According to hybrid DFT (HSE06), a H interstitial adjacent to a Si vacancy in Si-I (charge 0, spin 1/2, about Cs symmetry, nucleus: Si with 3 Si at 2.35 to 2.49 Å, 3.72 Å from the atom with the most spin, mean of 2 alike) has a Voronoi spin population of the atom of 0.023 electrons, a local s-channel spin population (PAW-sphere projection) of 0.003 electrons, a site-projected net spin of p character (PAW sphere) of 0.004 electrons and an integrated d spin density inside the atomic PAW sphere of 0.002 electrons.
According to hybrid DFT (HSE06), a substitutional P impurity at the Si site adjacent to a substitutional P impurity at the Si site in beta-Si3N4 (P6_3/m, #176) (charge -1, spin 1/2, about C1 symmetry, nucleus: Si with 4 N at 1.72 to 1.74 Å, 2.59 Å from the atom with the most spin) (remark: this charge is never the stable one) has a Voronoi spin population of the atom of 0.042 electrons, a local s-channel spin population (PAW-sphere projection) of 0.001 electrons, a site-projected net spin of p character (PAW sphere) of 0.004 electrons and an integrated d spin density inside the atomic PAW sphere of 0.011 electrons.
According to hybrid DFT (HSE06), a substitutional Al impurity at the Si site in 4H-SiC (4H polytype, charge 0, spin 1/2, on the hexagonal site of Si, about C1 symmetry, nucleus: C with 4 Si at 1.89 to 1.90 Å, 6.07 Å from the atom with the most spin) (remark: the cell is far too small for this state; sensitive to the k-mesh) has a Voronoi spin population of the atom of 0.049 electrons, a local s-channel spin population (PAW-sphere projection) of 0.002 electrons and a site-projected net spin of p character (PAW sphere) of 0.031 electrons.
According to PBEsol on HSE06 geometries, a substitutional Al impurity at the Si site in sinoite (Si2N2O) (charge +1, spin 1, about C1 symmetry, nucleus: Al with 1 O at 1.67 Å and 3 N at 1.79 to 1.90 Å, part of the defect, 1.88 Å from the atom with the most spin) has a Voronoi spin population of the atom of -0.004 electrons.
According to r²SCAN on HSE06 geometries, an O vacancy defect adjacent to a substitutional N impurity at the O site in monoclinic HfO2 (P2_1/c, #14) (charge 0, spin 1/2, on the O site with 4 Hf at a mean 2.20 Å and the O site with 3 Hf at a mean 2.08 Å, about C1 symmetry, nucleus: Hf with 5 O at 2.05 to 2.25 Å and 1 N at 2.08 Å, 3.44 Å from the atom with the most spin) has a Voronoi spin population of the atom of 0.168 electrons.
At the r²SCAN on HSE06 geometries level, a F interstitial adjacent to a substitutional F impurity at the O site in monoclinic ZnGaInO4 (P2/m, #10) (Ga and Zn ordered in rows, charge +2, spin 1, on the O site with 2 Ga and 2 Zn at a mean 1.99 Å, about C1 symmetry, nucleus: F with 1 Ga at 1.84 Å, part of the defect, 5.86 Å from the atom with the most spin) (remark: the defect's images may have set the spin's place) shows a Voronoi spin population of the atom of 0.001 electrons.
According to r²SCAN on HSE06 geometries, an O interstitial in wurtzite GaN (P6_3mc, #186) (charge -1, spin 1/2, about Cs symmetry, nucleus: Ga with 4 N at 1.83 to 1.97 Å, 1.83 Å from the atom with the most spin) (remark: this charge is never the stable one) has a Voronoi spin population of the atom of -0.004 electrons.
According to r²SCAN on HSE06 geometries, a F interstitial adjacent to a substitutional B impurity at the Si site in low quartz (SiO2) (charge -1, spin 1/2, about C1 symmetry, nucleus: F with 1 Si at 1.64 Å, part of the defect, 2.36 Å from the atom with the most spin) has a Voronoi spin population of the atom of 0.004 electrons.
According to r²SCAN on HSE06 geometries, the C self-interstitial adjacent to the C self-interstitial in diamond (C) (charge +1, spin 1/2, about C2h symmetry, nucleus: C with 4 C at 1.52 to 1.65 Å, 2.44 Å from the atom with the most spin, mean of 2 alike) has a Voronoi spin population of the atom of 0.009 electrons.
At the DD-PBE0 on HSE06 geometries level, Cl on O's site next to a vacancy of Al in alpha-Al2O3 (R-3c) (charge -1, spin 1/2, about C1 symmetry, nucleus: Al with 6 O at 1.82 to 1.99 Å, 1.93 Å from the atom with the most spin) shows a Voronoi spin population of the atom of -0.007 electrons.